First-principles data

Crystal	Space group	Method	Computed electronic band gap [eV]
TaTiPt2	P4/mmm	HSE06	0.00